First-principles data

When bis(ethylcyclopentadienyl)ruthenium adsorbed on a full inhibitor layer of octylphosphonic acid (bound by OctPO3H2 + OH* → PC8H18O3* + H2O; 4.1 per nm²) on a-SiO₂ with a surface OH coverage of 4.1 per nm² (supercell area of 1.45 nm²) is calculated with transition-state theory on HSE06-D3(BJ)//r²SCAN+rVV10 (remark: not checked against measurements; one patch of a glass that a learned potential made; the slab has a lower form; with estimated vibrations), the log10 of the molecular desorption rate constant in s⁻¹ at 150 °C is 11.8.